At the DFT (LDA) level, the (100) surface plane of V5Cr intermetallic in Cmmm, #65 (4.1 Å thick film) (remark: doubtful: it includes the strain energy of another functional's geometry) shows an E_surf of 2.9 J m-2.
At the DFT (r2SCAN) level, ThIrBi intermetallic in F-43m, #216 shows a formation energy from the elements of -0.9 eV/atom.
At the DFT (r2SCAN) level, the (11-20) surface of W3MoC4 in P-6m2 (5.8 Å film) shows a vacuum work function of 4.6 eV.
At the DFT (r2SCAN) level, a neutral missing C atom (next to 6 Ta) in zirconium tantalum molybdenum carbide (Zr2Ta2MoC5) in C2/m, #12 (supercell size: 30 atoms, reference: pure elements) shows a ΔEf of 0.6 eV.
At the r2SCAN+rVV10 level, the (001) surface of LaNiAu2 in Cmcm (11.2 Å film) shows an electronic density of states near the Fermi level (within about 0.2 eV) of 0.422 states/eV per atom.
At the hybrid DFT (HSE06) level, strontium copper bismuth selenide (SrCuBiSe3) in P21/m, #11 shows a shortest interatomic distance of 2.496 angstrom.
At the HSEsol level, Sb substituting for vanadium (site 1 of 2) in zinc vanadium oxide (Zn2V3O8) in C2/m, #12 (1 of 6 replaced) shows a theoretical widest band gap in the vicinity of the Fermi level of 1.851 eV, a theoretical E_LUMO − E_HOMO of 1.851 eV, a total magnetization of the cell of 2 Bohr magnetons and a maximum local spin moment of 1.598 Bohr magnetons.
At the hybrid DFT (HSE06) level, a neutral Ta vacancy (site 2 of 2) in Ta3Ti2C5 in R-3m (40-atom cell) shows an electronic density of states near the Fermi level (within about 0.4 eV) of 0.184 states/eV per atom.